DFT results

MACE-MPA-0 (machine-learned potential) gives intermetallic BaIr2Sn5 (Immm, orthorhombic) a polycrystalline shear modulus in the Voigt-Reuss-Hill approximation of 16.05 GPa, an isotropic Young's modulus in the Voigt–Reuss–Hill (VRH) scheme of 44.40 GPa, a ν_VRH of 0.384, an aggregate compressional wave velocity VP of 3.043 km s⁻¹, a polycrystalline shear wave velocity of 1.322 km s⁻¹ and a Debye temperature from elastic constants of 151.6 K.
PET-OMat-S (machine-learned potential) predicts that Cd3PdPt2LaCa2 (Amm2, orthorhombic) has a polycrystalline shear modulus in the Voigt-Reuss-Hill approximation of 27.13 GPa, an isotropic Young's modulus in the Voigt–Reuss–Hill (VRH) scheme of 71.89 GPa, a ν_VRH of 0.325, an aggregate compressional wave velocity VP of 3.539 km s⁻¹, a polycrystalline shear wave velocity of 1.803 km s⁻¹ and a Debye temperature from elastic constants of 210.7 K.
PET-OMat-S (machine-learned potential) predicts that intermetallic Al2Co5Ni (I4/mmm, tetragonal) has a polycrystalline shear modulus in the Voigt-Reuss-Hill approximation of 44.16 GPa, an isotropic Young's modulus in the Voigt–Reuss–Hill (VRH) scheme of 122.0 GPa, a C11 of 271.3 GPa, a C12 of 92.30 GPa, a C13 of 154.1 GPa and a C33 of 194.3 GPa.
r2SCAN predicts that ordered In0.25Al0.75As0.25Sb0.75 (Pmm2, orthorhombic) has a polycrystalline shear modulus in the Voigt-Reuss-Hill approximation of 31.33 GPa, an isotropic Young's modulus in the Voigt–Reuss–Hill (VRH) scheme of 79.32 GPa, a ν_VRH of 0.266, a hardness (Vickers, empirical estimate) of 4.731 GPa and an aggregate compressional wave velocity VP of 4.649 km s⁻¹.
PET-OMAD-S (machine-learned potential) predicts that Zn3BeS3Se (P3m1, trigonal) has a polycrystalline shear modulus in the Voigt-Reuss-Hill approximation of 36.58 GPa, an isotropic Young's modulus in the Voigt–Reuss–Hill (VRH) scheme of 94.54 GPa, a C11 of 126.2 GPa, a C12 of 55.00 GPa, a C13 of 41.69 GPa and a C33 of 153.8 GPa.
SevenNet-l3i5 (machine-learned potential) gives intermetallic Cd2CoSn (P6_3/mmc, hexagonal) a polycrystalline shear modulus in the Voigt-Reuss-Hill approximation of 15.38 GPa, an isotropic Young's modulus in the Voigt–Reuss–Hill (VRH) scheme of 43.25 GPa, a C11 of 118.0 GPa, a C12 of 96.58 GPa, a C13 of 49.05 GPa and a C33 of 91.29 GPa.
PET-OMat-S (machine-learned potential) gives intermetallic NiPtAg12 (P-1, triclinic) a polycrystalline shear modulus in the Voigt-Reuss-Hill approximation of 26.89 GPa, an isotropic Young's modulus in the Voigt–Reuss–Hill (VRH) scheme of 74.05 GPa, a ν_VRH of 0.377, an aggregate compressional wave velocity VP of 3.558 km s⁻¹, a polycrystalline shear wave velocity of 1.581 km s⁻¹ and a Debye temperature from elastic constants of 206.3 K.
PET-MAD-S 1.6 (machine-learned potential) predicts that ScWN3 (Pmc21) has a polycrystalline shear modulus in the Voigt-Reuss-Hill approximation of 66.45 GPa, an isotropic Young's modulus in the Voigt–Reuss–Hill (VRH) scheme of 176.3 GPa, a ν_VRH of 0.327, an aggregate compressional wave velocity VP of 5.826 km s⁻¹, a polycrystalline shear wave velocity of 2.956 km s⁻¹ and a Debye temperature from elastic constants of 432.9 K.
PET-OMat-S (machine-learned potential) predicts that Sc4PSeS2 (Imma, orthorhombic) (Imma chemical order, 62% hetero-pairs) has a polycrystalline shear modulus in the Voigt-Reuss-Hill approximation of 50.11 GPa, an isotropic Young's modulus in the Voigt–Reuss–Hill (VRH) scheme of 126.7 GPa, a largest normal-mode wavenumber at the simulation cell's Brillouin-zone center of 350.7 cm^-1, a relative energy E_rel (reference: P2/m ordering) of 16.71 meV atom⁻¹, a ν_VRH of 0.264 and an aggregate compressional wave velocity VP of 6.330 km s⁻¹.
r2SCAN gives the cesium lithium bismuth chloride Cs2LiBiCl6 (Fm-3m, cubic) (cell parameters taken from Cs2LiInCl6) a polycrystalline shear modulus in the Voigt-Reuss-Hill approximation of 17.25 GPa, an isotropic Young's modulus in the Voigt–Reuss–Hill (VRH) scheme of 44.49 GPa, a C11 of 60.23 GPa, a C12 of 22.84 GPa and a C44 of 16.34 GPa.
Stillinger-Weber (force field) gives Zn3Cd4S6Se (R3m, rhombohedral) a polycrystalline shear modulus in the Voigt-Reuss-Hill approximation of 37.88 GPa, an isotropic Young's modulus in the Voigt–Reuss–Hill (VRH) scheme of 97.07 GPa, a C11 of 130.0 GPa, a C12 of 47.67 GPa, a C13 of 44.69 GPa and a C33 of 131.6 GPa.
MACE-MPA-0 (machine-learned potential) predicts that Al4ZnAs4S (R3m, rhombohedral) has a polycrystalline shear modulus in the Voigt-Reuss-Hill approximation of 33.39 GPa, an isotropic Young's modulus in the Voigt–Reuss–Hill (VRH) scheme of 87.62 GPa, a C11 of 128.5 GPa, a C12 of 54.81 GPa, a C13 of 46.87 GPa and a C33 of 145.2 GPa.
SevenNet-0 (machine-learned potential) gives intermetallic CdNi5 (Cmmm, orthorhombic) a polycrystalline shear modulus in the Voigt-Reuss-Hill approximation of 43.35 GPa, an isotropic Young's modulus in the Voigt–Reuss–Hill (VRH) scheme of 118.5 GPa, a ν_VRH of 0.367, an aggregate compressional wave velocity VP of 4.739 km s⁻¹, a polycrystalline shear wave velocity of 2.175 km s⁻¹ and a Debye temperature from elastic constants of 316.4 K.
PET-OMat-S (machine-learned potential) gives the scandium titanium phosphide Sc3Ti5P8 (R-3m, rhombohedral) a polycrystalline shear modulus in the Voigt-Reuss-Hill approximation of 64.98 GPa, an isotropic Young's modulus in the Voigt–Reuss–Hill (VRH) scheme of 164.5 GPa, a C11 of 198.7 GPa, a C12 of 63.00 GPa, a C13 of 88.03 GPa and a C33 of 176.7 GPa.
MACE-MPA-0 (machine-learned potential) predicts that Hg2Zn2SeTe3 (P-4m2) has a polycrystalline shear modulus in the Voigt-Reuss-Hill approximation of 16.54 GPa, an isotropic Young's modulus in the Voigt–Reuss–Hill (VRH) scheme of 43.79 GPa, a C11 of 68.33 GPa, a C12 of 21.20 GPa, a C13 of 35.20 GPa and a C33 of 53.61 GPa.
PET-OMat-S (machine-learned potential) predicts that intermetallic ZrPt2Ni (I4/mmm, tetragonal) has a polycrystalline shear modulus in the Voigt-Reuss-Hill approximation of 79.97 GPa, an isotropic Young's modulus in the Voigt–Reuss–Hill (VRH) scheme of 212.7 GPa, a C11 of 268.6 GPa, a C12 of 179.7 GPa, a C13 of 169.1 GPa and a C33 of 298.6 GPa.
PBEsol predicts that PdCsO6Cl (P312, trigonal) has a polycrystalline shear modulus in the Voigt-Reuss-Hill approximation of 27.04 GPa, an isotropic Young's modulus in the Voigt–Reuss–Hill (VRH) scheme of 70.83 GPa, a C11 of 164.7 GPa, a C12 of 73.15 GPa and a C13 of 20.08 GPa.
MACE-MPA-0 (machine-learned potential) predicts that intermetallic V2WFe2 (R-3m, rhombohedral) has a polycrystalline shear modulus in the Voigt-Reuss-Hill approximation of 77.97 GPa, an isotropic Young's modulus in the Voigt–Reuss–Hill (VRH) scheme of 206.5 GPa, a C11 of 332.4 GPa, a C12 of 172.2 GPa, a C13 of 132.3 GPa and a C33 of 252.3 GPa.
MACE-MPA-0+D3(BJ) (machine-learned potential) gives ordered Cd0.6Zn0.4Se0.4Te0.6 (R3m, rhombohedral) a polycrystalline shear modulus in the Voigt-Reuss-Hill approximation of 14.57 GPa, an isotropic Young's modulus in the Voigt–Reuss–Hill (VRH) scheme of 39.55 GPa, a C11 of 70.13 GPa, a C12 of 35.61 GPa, a C13 of 30.90 GPa and a C33 of 81.39 GPa.
PET-OMat-S (machine-learned potential) predicts that the lanthanum iron carbide LaFe2C2 (I4/mmm, tetragonal) has a polycrystalline shear modulus in the Voigt-Reuss-Hill approximation of 66.76 GPa, an isotropic Young's modulus in the Voigt–Reuss–Hill (VRH) scheme of 173.3 GPa, a C11 of 253.4 GPa, a C12 of 77.06 GPa, a C13 of 113.7 GPa and a C33 of 178.9 GPa.
r2SCAN+D3(BJ) gives SnSSe (P2, monoclinic) a polycrystalline shear modulus in the Voigt-Reuss-Hill approximation of 11.39 GPa, an isotropic Young's modulus in the Voigt–Reuss–Hill (VRH) scheme of 29.52 GPa and a ν_VRH of 0.296.
MACE-MPA-0 (machine-learned potential) gives Zn4CoIr7 (C2) a polycrystalline shear modulus in the Voigt-Reuss-Hill approximation of 79.11 GPa, an isotropic Young's modulus in the Voigt–Reuss–Hill (VRH) scheme of 212.7 GPa, a ν_VRH of 0.344, an aggregate compressional wave velocity VP of 4.500 km s⁻¹, a polycrystalline shear wave velocity of 2.192 km s⁻¹ and a Debye temperature from elastic constants of 304.2 K.
PET-OMat-S (machine-learned potential) predicts that ordered Zr0.5Ti1.5CoSi (Pm, monoclinic) has a polycrystalline shear modulus in the Voigt-Reuss-Hill approximation of 62.91 GPa, an isotropic Young's modulus in the Voigt–Reuss–Hill (VRH) scheme of 165.2 GPa, a ν_VRH of 0.313, an aggregate compressional wave velocity VP of 6.430 km s⁻¹, a polycrystalline shear wave velocity of 3.357 km s⁻¹ and a Debye temperature from elastic constants of 451.4 K.
PBEsol predicts that Ga4AlBAs6 (P3m1) (on the lattice of Ga4AlBP6) has a polycrystalline shear modulus in the Voigt-Reuss-Hill approximation of 47.37 GPa, an isotropic Young's modulus in the Voigt–Reuss–Hill (VRH) scheme of 126.5 GPa, a C11 of 194.6 GPa, a C12 of 89.90 GPa and a C13 of 87.32 GPa.